Simulation summary

Compound & Symmetry & System & expt. & Theory & Remark & Result \\
\hline
In2Ga2PSb3 & R3m & - & - & MACE-MPA-0 (machine-learned potential) & - & Voigt–Reuss–Hill shear modulus 20.83 GPa; modulus of elasticity (Hill average) 54.63 GPa; elastic modulus C$_{11}$ 81.45 GPa; elastic modulus C$_{12}$ 32.76 GPa; elastic modulus C$_{13}$ 29.59 GPa; elastic modulus C$_{33}$ 88.62 GPa \\
Zr-Cu-Ga compound Zr$_4$CuGa & I422, tetragonal & - & - & TM & doubtful: it includes the strain energy of another functional's geometry & enthalpy of formation -0.32 eV/atom \\
TlAlSSe & Pm, monoclinic & - & - & r²SCAN+rVV10 & - & effective mass of electrons 0.30 mₑ \\
YLaSi2 & Amm2 & - & - & PBEsol & - & isotropic Poisson ratio (VRH) 0.241; longitudinal acoustic velocity (polycrystalline average) 5.431 km/s; polycrystalline transverse sound velocity 3.173 km/s; Debye characteristic temperature from elastic data 368.1 K \\
Ru-Co-Pt-Ni compound Ru$_2$Co$_2$PtNi & P4/mmm, tetragonal & - & - & HSEsol & - & theoretical E$_{gap}$ 0.00 eV \\
MnIrO3 & R-3 & - & - & HSE06 & not the ground state & theoretical E$_{gap}$ 0.00 eV \\
Au-Al compound Au$_5$Al$_3$ & Cmmm, orthorhombic & - & - & r2SCAN & - & theoretical density 13.47 g/cm3; average distance from each atom to its closest neighbor 2.720 angstrom; a 6.829 angstrom; lattice parameter b 8.766 angstrom; lattice constant c 4.391 angstrom; average distance from the Au site to its first coordination shell 2.896 angstrom \\
Ge$_5$Si & I$\bar{4}$m2, tetragonal & -0.8% biaxial strain in the (001) plane & - & rSCAN & - & V/N 22.1 Å3/atom \\
CaF2-type FeSi$_2$ & - & - & a = 5.43 Å (γ, cubic CaF2 type, metastable phase); FeSi2 (Cmce): density 4.9 g/cm³ (300 K) & r2SCAN & - & a 5.343 angstrom; theoretical density 4.877 g/cm3; average distance from each atom to its closest neighbor 2.314 angstrom; minimum distance from Fe to its nearest neighbors 2.314 angstrom; maximum first-shell Fe–neighbour separation r$_{max}$ 2.314 angstrom \\
AgCuCdSiTe$_4$ & I$\bar{4}$, tetragonal & -1% biaxial strain in the (110) plane & - & SevenNet-l3i5 (machine-learned potential) & - & V/N 30.1 Å3/atom \\
L12 CrPd$_3$ & - & +2.25% shear strain between [110] and [001] & - & BLYP & not the ground state & density of states N(E) averaged over approximately E$_F$ ± 0.2 eV 1.601 states/eV per atom; average Fermi velocity 2.377 10⁵ m/s; near-E$_F$ spin polarization 51.25 %; largest on-site spin moment 3.113 μ_B; strain energy E$_s$ 1.592 meV per atom; τ 1.429 GPa \\
Hf$_3$ZrGe$_4$Sb$_4$ & I4mm, tetragonal & - & - & AM05 & - & theoretical E$_{gap}$ 0.00 eV \\
CoInSi & P21/m & +2% biaxial strain in the (010) plane & - & HSE06 & - & theoretical E$_{gap}$ 0.00 eV \\
ZnS (zinc sulfide) & P6$_3$mc, hexagonal & at 10 GPa & ZnS (β (cubic)) at ambient pressure: band gap 3.6 eV (direct) & r2SCAN & - & theoretical E$_{gap}$ 3.19 eV \\
Mg4LaSi3 & P4/mmm & - & - & r2SCAN & - & density of states N(E) averaged over approximately E$_F$ ± 0.2 eV 0.291 states/eV per atom \\
BaSrW$_2$O$_8$ (barium strontium tungsten oxide) & I$\bar{4}$, tetragonal & - & - & r²SCAN+rVV10 & - & enthalpy of formation -2.90 eV/atom \\
Zn$_2$ScAl$_3$O$_8$ (zinc scandium aluminum oxide) & R$\bar{3}$m, rhombohedral & - & - & PBEsol & - & direction-averaged hole mass m$_h$ (harmonic mean) 1.309 mₑ; Voigt–Reuss–Hill shear modulus 93.88 GPa; modulus of elasticity (Hill average) 241.1 GPa; elastic modulus C$_{11}$ 320.0 GPa; elastic modulus C$_{12}$ 115.2 GPa \\
In$_3$Ga$_2$P$_3$Sb$_2$ & R3m, rhombohedral & +1% uniaxial strain along [1-100] & - & PET-OMat-S+D3(BJ) (machine-learned potential) & - & strain energy E$_s$ 0.478 meV per atom; σ (uniaxial, tension positive) 0.572 GPa \\
Cd$_3$Se$_2$Te & P3m1, trigonal & - & - & PET-OMAD-S (machine-learned potential) & - & enthalpy of formation -0.49 eV/atom \\
Zn-Ru-Ga compound Zn$_2$RuGa$_3$ & R$\bar{3}$m, rhombohedral & - & - & HSE06 & doubtful: it includes the strain energy of another functional's geometry & enthalpy of formation -0.13 eV/atom \\
VPO$_5$ & P4/nmm, tetragonal & - & - & MN12-SX & - & theoretical E$_{gap}$ 3.34 eV \\
Pb$_3$SnSTe$_3$ & R3m, rhombohedral & - & - & r2SCAN & without LO-TO splitting & ω$_{max}$(Γ) 182 cm-1 \\
Ba2Co3IrAs4 & C222 & - & - & PET-OMat-S (machine-learned potential) & doubtful: the cell and its end members may not have kept one structure & mixing enthalpy with respect to I4/mmm BaIr$_2$As$_2$ and I4/mmm BaCo$_2$As$_2$ 1.698 meV per atom \\
Sc-Hf-Nb-Co compound Sc$_4$HfNbCo$_6$ & I4/mmm, tetragonal & - & - & PBEsol+DMFT & - & largest local d moment surviving at long times in the paramagnet 0.424 μ_B; max. d-shell μ$_{inst}$ 1.755 μ_B; mass enhancement m*/m 1.687 \\